crystal  symmetry  case  method  remark  result
a-InGaZnO (In:Ga:Zn = 4:1:1)  -  Zn atom (bonded to 5 O at 1.97 to 2.27 Å), pristine structure from quench run 7  r²SCAN  such values missed their lab check; a learned potential made the glass  quadrupole coupling C_Q of ⁶⁷Zn -16.3 MHz; field-gradient asymmetry η 0.45
MgO  -  carbon substitutional on oxygen (C_O), total spin moment of 0 μB in the +6 charge state and 1 μB in the +5 charge state  DD-r2SCAN  it has rearranged away from the named sites; one charge is never the lowest (negative U); an unsure charge correction; such values missed their lab check  emission width at 0 K (electron capture at charge +6) 0.73 eV
HfSiO4  I41/amd  N on O's site next to N on O's site, charge +1, spin 1/2, about C1 symmetry, nucleus: Hf with 6 O at 2.04 to 2.40 Å and 2 N at 2.14 to 2.25 Å, 2.14 Å from the atom with the most spin  r2SCAN on HSE06 geometries  a lower, rearranged state exists; the isotropic part lacks core polarization  isotropic ¹⁷⁷Hf hyperfine coupling a -13.4 MHz; axial ¹⁷⁷Hf hyperfine coupling b (A∥ = a + 2b) 2.29 MHz
α-Al2O3(0001) hydroxylated to 15.3 bridging OH/nm²  -  reaction O-H* + Zr(MeCp)2Me(OMe) → O-Zr(MeCp)2(OMe)* + CH4 (first ligand exchange), 1.37 nm² supercell  r2SCAN+rVV10  -  zero-point correction to the adsorption energy before reaction 0.02 eV; zero-point correction to the reaction energy (from the separated reactants to the separated products) -0.05 eV
beta-Si3N4  -  silicon on the nitrogen site next to a hafnium substitutional on silicon (Si_N–Hf_Si), charge +3, on the N site with 3 Si at 1.73 to 1.74 Å, atom: Si with 3 N at 1.72 to 1.81 Å, 1.7 Å from the defect  PBEsol ΔSCF on r2SCAN geometries  such values missed their lab check; the frozen core may make Si's shifts 10 to 20% too large  core-level Si 2p binding-energy shift (relative to the perfect crystal) 0.23 eV
a-InGaZnO (In:Ga:Zn = 1:4:1)  -  hydroxyl's O at an O vacancy holding two H (charge +2)  LAK on r2SCAN geometries  such values missed their lab check; a learned potential made the glass; some sites aren't minima in HSE06; some sites include a lasting rearrangement of the glass  size of the quadrupole coupling C_Q of ¹⁷O (mean over 9 sites) 5.44 MHz; size of the quadrupole coupling C_Q of ¹⁷O (lowest of 9 sites) 4.18 MHz; size of the quadrupole coupling C_Q of ¹⁷O (highest of 9 sites) 7.02 MHz; scatter (1σ) of the size of the quadrupole coupling C_Q of ¹⁷O (over 9 sites) 1.03 MHz
bare GaN(10-10) surface  -  reaction NH3(g) → NH2* + H* (dissociative adsorption; NH2 goes to the In atom and H to the N atom) at two bonded surface atoms (bare In and bare N), 1.32 nm² surface cell  r2SCAN+rVV10  -  N-In distance at the transition state (a bond that the reaction forms) 2.18 Å; H-N distance at the transition state (a bond that the reaction forms) 1.40 Å; N-H distance at the transition state (a bond that the reaction breaks) 1.26 Å; lower bound on the transition state's imaginary frequency 1309 cm-1
Co  Fm-3m, no. 225  argon interstitial defect (Ar_i), ferromagnetic, other low-energy site, Ar kicks out a host Co atom and occupies its site, Ar coordinated by 13 Co, host Co displaced off lattice sites, 0.08 Å from the nearest ideal Co site  RPBE  not checked against measurements; the small cell strains the interstitial, raising its energy  relative energy (above RPBE's most stable site, which has Ar next to 4 Co; without zero-point energy) 0.10 eV
F-43m AlP with [S_P] = 1.5×10²¹ cm⁻³ (6.25% of P sites)  -  neutral dopants arranged periodically, fixed undoped r2SCAN cell, without spin-orbit interaction  LAK on r2SCAN geometries  not checked against measurements  Fermi level above the conduction band edge (undoped host with as many electrons in jellium) 0.479 eV
hydroxylated (101) face of α-cristobalite SiO2 with 4.9 OH nm⁻² present as single silanols  -  band of the bend of OH bonded to Hf (one mode per cell) at the reacting site after the step Hf-O-H* + Ti(OMe)4 → Hf-O-Ti(OMe)3* + MeOH (earlier: HfCl4 binds at O-H and loses Cl as HCl, then H2O replaces the grafted group's Cl with OH, releasing HCl (three times)), cell area 1.6 nm²  GGA-PBEsol  not checked against measurements; the product may have lower forms; less sure, as it couples to atoms that were held; rough, from few k-points  infrared intensity (per cell, summed over both in-plane directions) 9.4 km/mol
interstitial O near the interface of SiO2 on the polar faces of 4H-SiC  -  0.7 Å into the amorphous SiO2 from interface 1, the Si face, (0001), of 4H-SiC against SiO2, bonded to 1 C + 1 Si at charge +2, bonded to 1 Si at charge -2  HSE  one site in one model; a metastable level; this method missed its lab check; includes rebonding  vertical level above valence band of 4H-SiC (charge +1 to 0) 2.23 eV; relaxation energy after the vertical transition (charge +1 to 0) 1.79 eV; mass-weighted displacement ΔQ between the charge states (+1/0) 4.3 amu^½ Å
V_O+H near the interface of the Hf0.5Zr0.5O2/SiO2/Si(001) stack  -  0.1 Angstrom into the amorphous Hf0.5Zr0.5O2 layer from interface 2, the first SiO2–Hf0.5Zr0.5O2 interface  HISS  one site in one model; the passivant doesn't stay bonded at the defect; includes a wider rearrangement of the stack; its depth differs with its charge; not checked against measurements  binding energy (positive if bound) relative to a free H atom (charge 0 before and after) 1.54 eV; binding energy (positive if bound) relative to a free H atom (charge -1 before and after) 1.66 eV
bare Al(111) slab  -  surface Al atom (bonded to 8 Al, and to F of the adsorbate; level with the adsorbate-free surface's top heavy atom) beside the adsorbed product of the step WF5* → WF4* + F* (earlier: WF6 dissociates at its bond to F), θ = 0.91 nm⁻²  PBEsol ΔSCF on r2SCAN+rVV10 geometries  its lab check passed, but had no case like this; not fully relaxed in its magnetic state; may be in another magnetic state; the product may have lower forms  core-level Al 2p3/2 binding energy (from the Fermi level, calibrated to one measured line) 73.31 eV; core-level Al 2p3/2 binding-energy shift (relative to the substrate's own line) 0.66 eV
hexagonal GeO2  -  magnesium substitutional on germanium (Mg_Ge), charge +2, spin 2, about C1 symmetry, nucleus: O with 1 Ge at 1.80 Å, with the most spin  r2SCAN on HSE06 geometries  a lower, rearranged state exists; the ground state is unsure  quadrupole coupling eQVzz/h of ¹⁷O -13.8 MHz; net spin on the atom (in its Voronoi cell) 1.075 electrons
indium gallium oxide (amorphous, 1 In per 5 Ga)  -  O atom (neighbours Ga at 1.86 Å (which has 5 O), Ga at 1.89 Å (5 O), Ga at 1.91 Å (4 O)), pristine structure from quench run 6  r²SCAN  not checked against measurements; a learned potential made the glass  initial-state O 1s binding-energy shift (relative to its element's mean in the defect-free film) 0.40 eV
reaction RuCp2* → Ru(Cp)* + (Cp)* on Al-terminated RuAl(100) precovered with 2.5 (Cp) per nm²  -  surface cell area 1.61 nm²  harmonic transition-state theory on rev-vdW-DF2  this method missed its lab check on clean surfaces' barriers; only an estimate, as no saddle converged; may be too fast, as any rise to the separated fragments isn't counted  log10 of the forward rate constant in s⁻¹ (200 °C) -16.8; log10 of the forward rate constant in s⁻¹ (300 °C) -11.8; log10 of the forward rate constant in s⁻¹ (400 °C) -8.3; log10 of the reaction probability per collision from the gas (300 °C, if the layer doesn't block it) -22.9
solid In2(tmeda)(Me)6  -  molecular crystal, sp. gr. P21/c, Z(primitive) = 2, assumed isotypic with the Ga analogue  r2SCAN-D4//rev-vdW-DF2  the same calculation in rev-vdW-DF2 missed its lab check on differences between like compounds; melting and decomposition are ignored; this method overstates metal-organics' vapor pressures, on average over tenfold; the real compound may be bridged, and far less volatile; a very soft mode may overstate the entropy and pressure  log10 of the vapor pressure in Pa (25 °C) 0.4
gaseous In(SiMe3)Cl2  -  name: dichloro(trimethylsilyl)indium  binary-encounter-Bethe (BEB) theory on G0W0 levels//ωB97X-D3(BJ)  not checked against measurements  electron-impact ionization rate coefficient (Maxwellian electrons, kT = 2 eV) 5.8e-16 m³/s; electron-impact ionization rate coefficient (Maxwellian electrons, kT = 3 eV) 5e-15 m³/s; electron-impact ionization rate coefficient (Maxwellian electrons, kT = 5 eV) 3.3e-14 m³/s; electron-impact ionization rate coefficient (Maxwellian electrons, kT = 10 eV) 1.7e-13 m³/s
CoSi2  Fm-3m, no. 225  fluorite structure, P = −2 GPa, (001)[110] shear, remaining stress components relaxed, shear stress and strain measured from the hydrostatically stretched reference  r²SCAN  -  distance between the Co-Si neighbours that the load stretches most (at 0% shear strain) 2.308 Å; distance between the Co-Si neighbours that the load stretches most (at 1.4% shear strain) 2.314 Å; distance between the Co-Si neighbours that the load stretches most (at 3.5% shear strain) 2.324 Å; distance between the Co-Si neighbours that the load stretches most (at 7% shear strain) 2.341 Å; distance between the Co-Si neighbours that the load stretches most (at 10.5% shear strain) 2.357 Å
wurtzite AlN with Mg on 16.7% of the cation sites and Si on 16.7% of the cation sites  -  (0001) film at -1% biaxial strain, one quasi-random Al32Mg8Si8N48 cell, uniform polarization reversal through the layered hexagonal structure  GGA-PBEsol  not checked against measurements  switching barrier 466.6 meV per formula unit; energy of the reversed state relative to the start, with the dopants left in place 0.7 meV per formula unit; spontaneous polarization (half the charge switched along c) 138.3 μC/cm²
reaction HI* → H* + I* on Mo(110) precovered with 2.3 acac per nm²  -  1.75 nm² cell, acac: acetylacetonate  rev-vdW-DF2  this method missed its lab check on clean surfaces' barriers; the layer rearranges into a higher form than its reference, and a lower one may exist; the layer has a lower arrangement that the search missed; the saddle is mainly another motion than the bond's breaking  reverse activation barrier from the separately adsorbed products 3.08 eV
a-InGaZnO (In:Ga:Zn = 3:1:1)  -  In atom (neighbours O at 2.10, 2.11, 2.14 and 2.20 Å; H at 1.83 Å; nearest metal In at 3.18 Å; 1.83 Å from the defect) at an O vacancy holding one H (charge +1; as H on metal; the missing O was bonded to 3 In and 1 Zn; nearest metals In at 2.1 Å, In at 2.2 Å, Zn at 2.2 Å, In at 2.4 Å and Ga at 2.9 Å)  r²SCAN  such values missed their lab check, which had only other elements; a learned potential made the glass; the sign means little, as η is near 1  quadrupole coupling C_Q of ¹¹⁵In 192 MHz; field-gradient asymmetry η 0.95
surface reaction WOI3_ads → WI3_ads + O_ads on single-crystal W(110)  -  -  harmonic transition-state theory on RPBE//rev-vdW-DF2  a bond is so stretched that an adsorbate may be little more than its pieces; further bonds break past the saddle  log10 of the backward rate constant in s⁻¹ (300 °C, per site at unit coverages) 1.2
outward diffusion of O at the N-terminated ε-TaN(10-11) surface  -  the most weakly bound atom of an adsorbed layer of 4.8 O atoms/nm² (4 per cell), with the others left on the surface, from its most stable site 2.15 to 4.3 Å deep to that up to 2.15 Å deep  RPBE + harmonic transition-state theory on rescaled rev-vdW-DF2 geometries and vibrations  not checked against measurements; the saddle leads to a state with a displaced host atom  log10 of the rate constant in s⁻¹ (200 °C) -18.4; log10 of the rate constant in s⁻¹ (300 °C) -12.9; log10 of the rate constant in s⁻¹ (400 °C) -9.0